First-principles data

Compound & Space group & Case & Theory & Remark & Overall reaction energy per atom removed [eV] \\
\hline
fluorinated monoclinic ZrO2(-111) surface at a F coverage of 18.0 nm⁻² & - & reaction Zr* + 4 F* + 2 Hacac(g) → Zr vacancy + ZrF2(acac)2(g) + 2 HF(g) at a top Zr atom (originally bonded to 6 F; already out on the surface, 6.4 Å from its lattice site), in a rebuilt form of the surface, 1.33 nm² cell & rev-vdW-DF2//r2SCAN+rVV10 & r2SCAN+rVV10 missed its lab check on which materials etch; the last uptake includes an O atom's return to its site; the surface has many rebuilt forms, and lower ones may exist; the surface is metastable, as it has a lower form & 1.77 \\
BaF2(s) & Fm-3m & etch reaction BaF2(s) + HNMe2(g) → BaF(NMe2)(g) + HF(g) & HSE06-D3(BJ)//r2SCAN+rVV10 & only r2SCAN+rVV10 has a lab check's verdict & 5.66 \\
ZnF2(110) plus one ZnF2 unit & - & reaction Zn* + 2 F* + TMEDA(g) → ZnF2(TMEDA)(g) (TMEDA = tetramethylethylenediamine) at the added Zn atom (originally bonded to 5 F), 1.65 nm² cell & ωB97M-V//r2SCAN+rVV10 & not checked against measurements & 0.53 \\
ScF3(s) & Pm-3m & etch reaction ScF3(s) + Hacnac(g) → ScF2(acnac)(g) + HF(g) (acnac = 4-iminopent-2-en-2-olate) & ωB97M-V//r2SCAN+rVV10 & only r2SCAN+rVV10 has a lab check's verdict & 3.14 \\
bare α-Al2O3(0001) & - & reaction Al* + 3 HCl(g) + N2H4(g) → Al vacancy holding 3 H + AlCl3(N2H4)(g) at a top Al atom (originally bonded to 3 O), 1.37 nm² cell & HSE06-D3(BJ)//r2SCAN+rVV10 & not checked against measurements & -2.95 \\
bulk Ni & Fm-3m & etch reaction Ni(s) + 2 HCl(g) + 2 CO(g) → NiCl2(CO)2(g) + H2(g) & rev-vdW-DF2//r2SCAN+rVV10 & not checked against measurements & -0.87 \\
surface-fluorinated rutile-type SnO2(110) with an areal F density of 9.3 nm⁻² & - & reaction Sn* + 4 F* + NH3(g) → Sn vacancy + SnF4(NH3)(g) at a top Sn atom (originally bonded to 5 O and 1 F), 1.29 nm² cell & r2SCAN+rVV10 & not checked against measurements; sensitive to the slab's thickness & 4.58 \\
β-ZrF4(100) + 1 ZrF4 unit & - & reaction Zr* + 4 F* + 2 H2(g) → ZrH2F2(g) + 2 HF(g) at the added Zr atom (originally bonded to 6 F), 1.54 nm² cell & HSE06-D3(BJ)//r2SCAN+rVV10 & r2SCAN+rVV10 missed its lab check on which materials etch & 5.89 \\
(110) face of alpha-PdCl2 & - & reaction Pd* + 2 Cl* + C2H6(g) → Pd vacancy + PdCl(C2H5)(g) + HCl(g) at a top Pd atom (originally bonded to 4 Cl), 1.55 nm² cell & RPBE//r2SCAN+rVV10 & r2SCAN+rVV10 missed its lab check on which materials etch & 2.43 \\
amorphous HfF4 & - & reaction Hf* + 4 F* + 4 Ga(NMe2)3(g) → Hf vacancy + Hf(NMe2)4(g) + 4 GaF(NMe2)2(g) at a top Hf atom (originally bonded to 6 F), 1.39 nm² cell & HSE06-D3(BJ)//r2SCAN+rVV10 & r2SCAN+rVV10 missed its lab check on which materials etch; one site of one small amorphous model & 4.50 \\
(001) SnF4 & - & reaction Sn* + 4 F* + 3 SiH4(g) → Sn vacancy + SnH3F(g) + 3 SiH3F(g) at a top Sn atom (originally bonded to 6 F), 1.65 nm² cell & r2SCAN+rVV10 & this method missed its lab check on which materials etch & 2.19 \\
(01-12) surface of α-AlF3 at its hexacoordinate site & - & reaction Al* + 3 F* + 2 HNMe2(g) → Al vacancy + AlF(NMe2)2(g) + 2 HF(g) at a top Al atom (originally bonded to 6 F), 1.92 nm² cell & ωB97M-V//r2SCAN+rVV10 & r2SCAN+rVV10 missed its lab check on which materials etch & 7.48 \\
amorphous-phase GaF3 & - & reaction Ga* + 3 F* + NH3(g) → Ga vacancy + GaF3(NH3)(g) at a top Ga atom (originally bonded to 5 F), 1.39 nm² cell & rev-vdW-DF2//r2SCAN+rVV10 & not checked against measurements; one site of one small amorphous model & 0.91 \\
LaCl3(s) & P63/m & etch reaction LaCl3(s) + 2 H2O(g) → LaCl(OH)2(g) + 2 HCl(g) & HSE06-D3(BJ)//r2SCAN+rVV10 & only r2SCAN+rVV10 has a lab check's verdict & 4.93 \\
CuCl(s) & F-43m & etch reaction CuCl(s) + 2 CO(g) → CuCl(CO)2(g) & r2SCAN+rVV10 & - & -0.23 \\
(01-12) InF3 & - & reaction In* + 3 F* + NMe3(g) → In vacancy + InF3(NMe3)(g) at a top In atom (originally bonded to 6 F), 1.17 nm² cell & rev-vdW-DF2//r2SCAN+rVV10 & not checked against measurements & 2.69 \\
CdF2(111) & - & reaction Cd* + 2 F* + HBr(g) → Cd vacancy + CdFBr(g) + HF(g) at a top Cd atom (originally bonded to 7 F), 1.50 nm² cell & RPBE//r2SCAN+rVV10 & r2SCAN+rVV10 missed its lab check on which materials etch & 1.40 \\